Computed values

[r2SCAN molecular dynamics] Si0.5Ge0.5(100)-(2×1), with one H on each dimer atom, then modified (added HCl: 0.8 per nm²), recoil ejection of SiH2 from the surface, kick along the outward normal to the group SiH2 as a whole, which has 2 Si-Si bonds to the surface and whose Si lies 1.84 Å below the highest atom, 1.22 nm² cell at 0 K, one trajectory after a recoil of 6.202 eV: m(SiH2) within the atomic spheres at t = 153.81 fs = 0.00 μ_B, m(SiH2) within the atomic spheres at t = 197.81 fs = 0.00 μ_B